1. LaBiO3 (space group P2_1/c), neutral La vacancy (VLa), supercell size: 40 atoms: DFT-PBEsol net spin moment of the cell 1 μB, largest spin moment on one atom 0.196 μB
2. La2NiGaO6 (space group C2/m), neutral O vacancy (site 1 of 2), 40-atom cell: HISS (remark: doubtful) net spin moment of the cell 4 μB
3. Cu2CrSe4 (space group I-42m), neutral antisite Cr on the Cu sublattice (CrCu), supercell size: 35 atoms: DFT (r2SCAN) net spin moment of the cell 5 μB, largest spin moment on one atom 3.062 μB
4. CuInAl4O8 (space group F-43m), neutral Cu vacancy (VCu), supercell size: 56 atoms: DFT (r2SCAN) net spin moment of the cell 1 μB, largest spin moment on one atom 0.279 μB
5. Bi2S2Se (space group Immm), As-for-Se substitution (AsSe), x_As = 11.1%: DFT (r2SCAN) net spin moment of the cell 0.998 μB, largest spin moment on one atom 0.405 μB
6. wurtzite-derived zinc silicon nitride, Mn-for-Si substitution (MnSi), substitution level 1/8: DFT (r2SCAN) net spin moment of the cell 3 μB, largest spin moment on one atom 2.522 μB
7. β-hafnium molybdate (space group C2/c), P-for-O substitution (PO) (3-fold site), substitution level 1/32: DFT (r2SCAN) net spin moment of the cell 1 μB, largest spin moment on one atom 0.446 μB
8. Cs3LaI6 (space group P42/m), Se substituting for I (5-fold site), 1 in 24: DFT (LDA) net spin moment of the cell 1 μB, largest spin moment on one atom 0.798 μB
9. FrMnBr3 (space group P6_3/mmc), Te-for-Br substitution (TeBr), substitution level 1/18: LDA+U (remark: not the ground state) net spin moment of the cell 29 μB, largest spin moment on one atom 4.566 μB
10. CsBiO2 (space group C2/c), Pb-for-Bi substitution (PbBi), substitution level 1/8: DFT (r2SCAN) net spin moment of the cell 1 μB, largest spin moment on one atom 0.181 μB
11. α-lead(IV) oxide, In-for-Pb substitution (InPb), substitution level 1/8: DFT (r2SCAN) net spin moment of the cell 1.041 μB, largest spin moment on one atom 0.473 μB
12. MgInGaO4 (space group Imma), neutral In vacancy (VIn), supercell size: 28 atoms: PBEsol+SOC net spin moment of the cell 2.999 μB, largest spin moment on one atom 0.523 μB, largest orbital moment on one atom, in size 0.003 μB
13. 2H-YCuO2 (space group P63/mmc), Ru substituting for Y, 1 in 8: DFT-PBEsol net spin moment of the cell 1 μB, largest spin moment on one atom 0.670 μB
14. GaAl4P4As (space group I-4), neutral Ga vacancy (VGa), supercell size: 40 atoms: WC net spin moment of the cell 3 μB, largest spin moment on one atom 0.206 μB
15. In2PAs (space group P3m1), neutral As vacancy (VAs), supercell size: 36 atoms: DFT (r2SCAN) (remark: doubtful) net spin moment of the cell 0.247 μB, largest spin moment on one atom 0.022 μB
16. Ti2CoPd (space group P4/mmm), Hf-for-Ti substitution (HfTi), substitution level 1/16: DFT-PBEsol (remark: doubtful) net spin moment of the cell 1.878 μB
17. HfV2O7 (space group Pa-3), Ge substituting for O (next to 2 V), 1 in 28: r2SCAN+D3(BJ)-ATM net spin moment of the cell 2 μB
18. Pt3Al (space group I4/mcm), Cr substituting for Al, 1 in 8: r2SCAN+rVV10 (remark: doubtful) net spin moment of the cell 2.786 μB
19. Mg2Cd2Se3Te (space group R3m), neutral Cd vacancy (VCd) (next to 4 Se), supercell size: 32 atoms: DFT (r2SCAN) (remark: doubtful: the moment doesn't fit the electron count, so bands are partly filled on this k-mesh) net spin moment of the cell 0.972 μB, largest spin moment on one atom 0.223 μB
20. Hg3AsS4Cl (space group P6_3mc), O-for-Cl substitution (OCl), substitution level 1/4: optB88-vdW net spin moment of the cell 1 μB, largest spin moment on one atom 0.137 μB
21. wolframite-type scandium niobate (space group P2/c), Y-for-Nb substitution (YNb), substitution level 1/4: PBEsol+SOC net spin moment of the cell 1.999 μB, largest spin moment on one atom 0.257 μB, largest orbital moment on one atom, in size 0.002 μB
22. zirconium triiodide (ZrI3) (space group P-31m), neutral interstitial N atom (N_{i}), supercell size: 24 atoms: rVV10 net spin moment of the cell 1 μB, largest spin moment on one atom 0.252 μB
23. In2Al3N5 (space group R3m), neutral N vacancy (VN) (site 4 of 5), supercell size: 40 atoms: HLE16 (remark: doubtful: the moment doesn't fit the electron count, so bands are partly filled on this k-mesh) net spin moment of the cell 0.883 μB, largest spin moment on one atom 0.060 μB
24. L21 MnNi2Sb, neutral Sb vacancy (VSb), supercell size: 32 atoms: DFT (r2SCAN) (remark: doubtful) net spin moment of the cell 35.28 μB